monoclinic Cl8 Na1 Rb1 Y2 (P2/m, no. 10) | r2SCAN+rVV10 | energy spacing of the two uppermost valence bands 0.00 eV
orthorhombic Ca1 N4 Ta2 (Cmcm, no. 63) | DFT (r2SCAN) | ∂Eg/∂p -15.6 meV/GPa | calculated volume deformation potential of the band gap aV 3.33 eV | calculated direct band gap deformation potential ∂Eg,dir/∂ln V 2.84 eV | inverse volume compressibility 213 GPa
Co3NiB4 (Pm) | DFT (r2SCAN) (remark: metallic, and in good metals electrons carry most of the heat) | ratio of bulk to shear moduli (K/G) 2.07 | speed of longitudinal sound waves 8.25 km/s | speed of sound (transverse waves) 4.47 km/s | mean sound speed 4.99 km/s | characteristic Debye temperature Θ 753 K | κ_min 2.5 W m-1 K-1
Rb3Cu2F6 (I4/mmm) | r2SCAN+U | Drude plasma energy ħΩ_p 1.36 eV | Fermi velocity vF (rms) 2.65 ×10⁵ m/s | interconnect figure of merit ρλ 70.9 ×10⁻¹⁶ Ω m² | lowest plasma frequency ωp 0.00 eV | largest principal plasma frequency 1.67 eV | ρλ product along the best axis 47.2 ×10⁻¹⁶ Ω m²